According to CCSD(T)//ωB97X-D3(BJ), the gas-phase dissociative electron attachment e⁻ + MoCpMe2 → MoCpMe⁻ + CH3 (remark: not checked against measurements; a ground state's spin is unsure) has a thermochemical threshold at 0 K of 1.62 eV.

At the r2SCAN + transition-state theory with r2SCAN vibrations level, the Si adatom on the Si/W-terminated (110) surface of C11b WSi2 (ideal bulk termination) (remark: this method missed its lab check on pure metals' adatoms; this ideal face wouldn't be stable in equilibrium) shows a base-10 logarithm of the defect diffusion coefficient (cm²/s) parallel to [-110] at 300 °C of -8.4.

According to PBEsol, the band of the symmetric C-H stretch of CH2 bonded to C and Zn (one mode per cell) at the reacting site after the step Hf-O-H* + ZnEt2 → Hf-O-ZnEt* + C2H6 (earlier: HfCl4 binds at O-H and loses Cl as HCl, then H2O replaces the grafted group's Cl with OH, releasing HCl (three times)) on (101) surface of α-cristobalite SiO2 with 4.9 Q³ silanols/nm² (slab model with a cell area of 1.6 nm²) (remark: another conformer than in r2SCAN+rVV10; the product may have lower forms) has an average length of the stretching bonds of 1.105 Å.

At the B3LYP-D4/C-PCM level, TS3 for NH3-assisted Si–N hydrolysis of Si(NH2)(OH)2-N(SiH3)2 (Si3N4 cluster model) in water (3 further explicit waters, etchant at 1 mol/L, associative path; at this point: H transfer) shows a Si–N(leaving group) distance of 1.947 Å and a magnitude of the imaginary wavenumber of 502 cm-1.

At the G0W0@ωB97X-D3(BJ)//ωB97X-D3(BJ) level, gaseous AlH2(OH2) (name: aquadihydridoaluminium) (remark: not checked against measurements) shows an ionisation energy of occupied level 7, counted from the highest, degenerate levels grouped of 17.8 eV, an ionisation energy of occupied level 8, counted from the highest, degenerate levels grouped of 21.2 eV and an ionisation energy of occupied level 9, counted from the highest, degenerate levels grouped of 34.8 eV.

At the PBEsol level, a zinc adatom on aluminum (100) (remark: the same calculation in r2SCAN+rVV10 missed its lab check on barriers) shows a minimum activation energy for surface diffusion by hopping of 0.708 eV and an activation barrier for atomic exchange between the adatom and the surface layer of 0.378 eV.

At the r2SCAN level, the oxygen vacancy with an added hydrogen atom near the interface of orthorhombic Hf0.5Zr0.5O2(100) deposited on amorphous SiO2 (orthorhombic Hf0.5Zr0.5O2 side, distance to interface 1 = 3.0 Å) (remark: one site in one model; not checked against measurements) shows a H binding energy at fixed charge state q = +1 (free-atom reference, positive = bound) of 3.68 eV and a H binding energy at fixed charge state q = 0 (free-atom reference, positive = bound) of 2.95 eV.

According to rev-vdW-DF2, Mn2 cluster on defective freestanding 1L-MoS2, with 1 of every 16 top-face S atoms missing (putative global minimum, unreacted with the surface) (remark: the same calculation in r2SCAN+rVV10 missed its lab check; the flat form isn't level) has an average binding energy per atom of the supported cluster, free-atom reference (positive = bound) of 2.50 eV.

At the LAK on r2SCAN geometries level, an O atom (bonded to 3 In and 1 Zn; 2.49 Å from the defect) at an O vacancy (charge +2; the missing O was bonded to 3 In; nearest metals In at 2.3 Å, In at 2.4 Å, In at 2.5 Å, Zn at 3.2 Å and In at 3.4 Å) in amorphous In-Ga-Zn-O (In:Ga:Zn = 2:1:2) (remark: such values missed their lab check; a learned potential made the glass; includes a lasting rearrangement of the glass) shows a C_Q (e²qQ/h) of ¹⁷O of 2.16 MHz.

At the r2SCAN level, a B-on-Mg substitution next to an Al-on-Mg substitution in magnesia (lowest-energy configuration for each charge state) (remark: not checked against measurements) shows an ε(+/2+) − Ev of 4.47 eV, a pressure coefficient of ε(+2/+1) − EV of -13 meV/GPa and a ∂(E_CBM − ε(+2/+1))/∂P of 75 meV/GPa.

At the RPBE//rev-vdW-DF2 level, CH3CHCH2(a) → CH2CHCH2(a) + H(a) on the Ir(100) facet (remark: not checked against measurements) shows a ΔE of reaction with adsorbates at infinite separation of -0.37 eV.

According to r2SCAN, a H interstitial next to the As vacancy in gallium(III) arsenide (charge +2, C3v symmetry, local vibrational mode: the 2nd highest of 2, a bend or wag of H across its bond to Ga, 2-fold degenerate) has a fractional contribution of the defect's hydrogen atom to the kinetic energy of the mode of 0.97.

According to r2SCAN+rVV10, a surface Zr atom (bonded to 6 O; 1.9 Å below the adsorbate-free surface's top heavy atom) beside the adsorbed product of the step O-H* + (O)2Zr(NMe2)2* → (O)3Zr(NMe2)* + HNMe2 (earlier: Zr(NMe2)4 binds at O-H and loses NMe2 as HNMe2, then the grafted group loses NMe2 as HNMe2 to another O-H) on hydroxylated monoclinic ZrO2(-111), with 4.5 bridging OH per nm² (coverage 0.75 per nm²) (remark: the product may have lower forms) has a shortest Zr–O bond length of 2.05 Å and a largest bonded Zr–O distance of 2.19 Å.

According to HSE06//r2SCAN+rVV10, the removal of one surface atom as GaF3(g) on GaN(10-10):NH2,H (one NH2 per top Ga, one H per top N) with 4.1 NH2 nm⁻² → F (in-plane supercell area: 0.99 nm2) (remark: not checked against measurements; an upper bound) has a ΔE_rem (minimum over sites found, any ligands supplied by the surface) of 6.82 eV.

According to rev-vdW-DF2, the band of the antisymmetric Hf-Cl stretch of Cl bonded to Hf (one mode per cell) at the reacting site after the step S-H* + HfCl4 → S-HfCl3* + HCl on Ge(100)-2×1 saturated with one SH and one H per dimer (SH groups aligned on one side of the row) (slab model with a cell area of 1.3 nm²) (remark: the product may have lower forms) has an average length of the stretching bonds of 2.394 Å.

At the r2SCAN on r2SCAN+rVV10 geometries level, a free-standing (-111) film of 6 cation layers cut from monoclinic (P21/c) Hf0.5Zr0.5O2 (Hf and Zr in alternate planes, bare, doped with 2 Sm for Hf and 1 O vacancy per 44 Å² cell, dopants in the middle layers) (remark: not checked against measurements) shows an energy of solution of Sm from cubic bixbyite Sm2O3, releasing monoclinic HfO2 of 0.821 eV per Sm and a magnitude of the dopant-induced change in the vacuum potential step across the slab of 0.54 eV.

At the LAK on r2SCAN geometries level, an O atom (bonded to 1 In and 2 Ga; 3.29 Å from the defect) at interstitial H (charge -1; as a hydroxyl; nearest metals Ga at 2.3 Å, Ga at 2.4 Å, Ga at 2.6 Å, Ga at 3.0 Å and In at 3.3 Å) in a-In-Ga-O (cation ratio In:Ga = 1:2) (remark: such values missed their lab check; a learned potential made the glass; metals trap two of the electrons, and in HSE06 such forms are almost never as stable as charge +1) shows a C_Q (e²qQ/h) of ¹⁷O of 4.21 MHz.

According to RPBE on r2SCAN geometries, vacancy-mediated migration of Ni in cobalt disilicide [Fm-3m, No. 225] (starting from Ni_Si + V_Si, lowest-energy pair with Ni moved to the Co site) (remark: the same calculation in r2SCAN missed its lab check; an upper bound; a lower path may be missing) has a Q at fixed vacancy concentration of 1.27 eV.

According to rev-vdW-DF2, CH3CCH on Al/Ru-terminated RuAl(110) (remark: this method missed its lab check) has an adsorption energy (negative values indicate binding) of -3.05 eV and a formation energy relative to CH4(g) and H2(g) of 1.79 eV.

At the HSE06 level, a Pd-on-Zn substitution in zinc(II) oxide (charge +1, spin 3/2, about C3v symmetry, nucleus: O with 4 Zn at 1.96 to 1.97 Å, 5.0 Å from the atom with the most spin, mean of 3 alike) shows a smallest-magnitude principal value of the ¹⁷O hyperfine tensor of -0.24 MHz, an intermediate-magnitude principal value of the ¹⁷O hyperfine tensor of -0.24 MHz, a ¹⁷O principal hyperfine coupling constant (largest in magnitude) of -1.57 MHz and a core-polarization contribution to the ¹⁷O isotropic hyperfine coupling constant of 0.30 MHz.

At the DD-PBE0 on HSE06 geometries level, an Os-on-Ge substitution in rutile germanium oxide [P4_2/mnm, No. 136] (charge 0, spin 1, about D2h symmetry, nucleus: Ge with 6 O at 1.86 to 1.91 Å, 3.46 Å from the atom with the most spin, mean of 4 alike) (remark: the isotropic part lacks core polarization) shows an isotropic hyperfine coupling A_iso of the ⁷³Ge nucleus of -3.25 MHz and a ⁷³Ge axial hyperfine parameter b (defined by A∥ = a + 2b) of -0.21 MHz.

At the HSE06 on r2SCAN geometries level, a Ga atom (bonded to 4 O; 2.87 Å from the defect) at an O vacancy with one H 2.3 Å away (charge -1; as H on metal; the missing O was bonded to 3 In; the metals nearest to the vacant site are In at 1.5 Å, In at 1.9 Å, In at 2.3 Å, In at 3.1 Å and In at 3.5 Å) in amorphous In-Ga-Zn-O (In:Ga:Zn = 10:1:1) (remark: such values missed their lab check; a learned potential made the glass; it may ionize in a larger cell; metals trap two of the electrons, and in HSE06 such forms are almost never as stable as charge +1) shows a ⁷¹Ga quadrupole coupling constant (C_Q) of -10.6 MHz.

At the harmonic transition-state theory on RPBE//rev-vdW-DF2 level, the reaction Rh(C2H4)2(acac)* → Rh(C2H4)(acac)* + C2H4* on Rh(111) precovered with 1.3 acac per nm² (1.57 nm² cell, acac: acetylacetonate) (remark: DFT didn't follow the whole path; may be too fast, as any rise to the separated fragments isn't counted; the reactant is unbound in this method, so this means little) shows a log10 of the forward rate constant in s⁻¹ at 200 °C of 7.8, a log10 of the forward rate constant in s⁻¹ at 300 °C of 8.8 and a log10 of the forward rate constant in s⁻¹ at 400 °C of 9.5.

At the TASK level, B on Si's site with added H near the interface of nitrided SiO2 on the polar faces of 4H-SiC (d = 3.7 Å into 4H-SiC, interface 1, 4H-SiC (0001) (Si face)/nitrided SiO2) (remark: one site in one model; shallow levels aren't counted) shows a most stable charge state from the VBM to the CBM of 4H-SiC of 0.00 e.